Computed values

Substitutional hydrogen on the fluorine site (site 3 of 4) in Ba$_2$WO$_3$F$_4$ [#9] (sublattice concentration 1/16) was studied in HSE06, where its substitution energy E$_{sub}$ equals 5.20 eV.
CdGa4Sb4S [Cm] was studied in HSE06, where its theoretical VBM–CBM gap equals 0.71 eV.
Substitutional tantalum on the lithium site in ilmenite lithium metaniobate (sublattice concentration 1/8) was studied in HSE06, where its theoretical widest DOS gap near the Fermi level E$_F$ equals 3.188 eV and its theoretical gap between the highest occupied and lowest unoccupied levels equals 1.400 eV. In the lab, undoped LiNbO3 (R3c) shows an optical gap of 3.79 eV.
Within vdW-DF3-opt1, the (110) surface plane of rubidium bismuth bromide (RbBi$_2$Br$_7$) [#2] (d$_{slab}$ = 12.7 Å) is found to have an ionization potential (IP) of 5.87 eV.
Within LDA, substitutional selenium on the phosphorus site in La$_8$As$_3$P$_3$N [#166] (sublattice concentration 1/6) (remark: doubtful: it includes the strain energy of another functional's geometry) is found to have a substitution energy E$_{sub}$ of -1.15 eV.
Within mTASK, Ag$_2$CdGeTeS$_3$ [#1] is found to have a directionally averaged hole effective mass (harmonic mean) of 0.524 m₀.
Substitutional nickel on the platinum site in Cr3Si-type Mo$_3$Pt (sublattice concentration 1/8) was studied in PBEsol, where its DOS near E$_F$ (about ±0.4 eV) equals 0.990 states/eV per atom.
Within PBEsol, a neutral C vacancy (site 1 of 9) in Ge5Si2C9 [Pm] (32-atom cell) is found to have a DOS near E$_F$ (about ±0.4 eV) of 0.170 states/eV per atom.
Within HSE06, the (11$\bar{2}$0) surface plane of hafnium tungsten titanium carbide (Hf$_2$WTiC$_4$) [#160] (d$_{slab}$ = 6.3 Å) is found to have a work function φ of 3.47 eV.
scandium silver rhodium germanide (Sc$_3$AgRh$_2$Ge$_3$) [#38] was studied in PBEsol, where its incompressibility equals 138 GPa.
Within AM05, a neutral N interstitial in TiVGe [I4/mmm] (30-atom cell) is found to have a DOS near E$_F$ (about ±0.4 eV) of 0.561 states/eV per atom.
Within PBEsol, the (11$\bar{2}$0) surface plane of BaAuSn intermetallic [#194] (d$_{slab}$ = 4.7 Å) is found to have a DOS near E$_F$ (about ±0.2 eV) of 0.984 states/eV per atom.
Within LDA, substitutional germanium on the arsenic site (6-fold site) in Zn$_4$As$_2$Se [#63] (sublattice concentration 1/8) (remark: doubtful: it includes the strain energy of another functional's geometry) is found to have a substitution energy E$_{sub}$ of 1.16 eV.
Within r2SCAN+D3(BJ), substitutional rhodium on the platinum site in sudovikovite (platinum(IV) selenide) (sublattice concentration 1/9) is found to have a substitution energy E$_{sub}$ of -0.33 eV.
A neutral germanium-site vacancy in lanthanum platinum germanide (La$_3$Pt$_3$Ge) [#2] (relative to the pure elements, supercell of 28 atoms) was studied in r2SCAN+rVV10, where its defect formation enthalpy ΔH$_f$ equals 1.53 eV.
The (10-10) surface of MgCu3Ga2 [P63/mmc] (10.8 Å film) was studied in PBEsol, where its DOS near E$_F$ (about ±0.2 eV) equals 0.309 states/eV per atom.
F substituting for O (site 4 of 6) in VO3 [C2/m] (1 in 24) was studied in HSE06+D3(BJ) (remark: doubtful: it includes the strain energy of another functional's geometry), where its substitution energy E$_{sub}$ equals -0.62 eV.
The (100) surface plane of Rb$_2$PdSSe [#36] (d$_{slab}$ = 3.7 Å) was studied in PBEsol, where its surface formation energy equals 0.45 J/m^2.
Ti$_4$C$_2$GeSn [#187] was studied in r2SCAN+rVV10, where its average volume per atom equals 14.0 Å^3/atom.
Rh substituting for Mg in NiAs-type MgTe [P63/mmc] (1 in 18) was studied in PBEsol, where its substitution energy E$_{sub}$ equals 2.27 eV.
Within PBEsol, Hf$_2$ZrNi intermetallic [#62] is found to have an average volume per atom of 19.0 Å^3/atom.
HfCrAl$_6$ intermetallic [#123] was studied in HSE06, where its DOS near E$_F$ (about ±0.4 eV) equals 0.248 states/eV per atom, its degree of spin polarisation around E$_F$ equals -32.40 % and its maximum spin magnetic moment on a single atom equals 3.436 Bohr magnetons.
Within HSE06, substitutional oxygen on the phosphorus site (site 3 of 6) in Ga$_3$AlP$_3$As [#25] (sublattice concentration 1/12) is found to have a theoretical widest DOS gap near the Fermi level E$_F$ of 0.597 eV and a theoretical gap between the highest occupied and lowest unoccupied levels of 0.000 eV.
Within HSE06, a neutral germanium-site vacancy (site 3 of 3) in Ti$_4$Pt$_4$Ge$_3$Si [#160] (36-site supercell) is found to have a theoretical widest DOS gap near the Fermi level E$_F$ of 0.322 eV, a theoretical gap between the highest occupied and lowest unoccupied levels of 0.031 eV, a M$_{tot}$ per cell of 2 Bohr magnetons and a maximum spin magnetic moment on a single atom of 0.303 Bohr magnetons.